r2SCAN run on GaMo4S8 (space group R3m) finished: valence-band hole effective mass within the ab plane = 4.9 m_0, hole effective mass along the c axis = 5.3 m_0
r2SCAN+rVV10 run on rhombohedral ordered Sn0.5Ge0.5Te (space group R3m, No. 160) finished: valence-band hole effective mass within the ab plane = 0.30 m_0, hole effective mass along the c axis = 0.75 m_0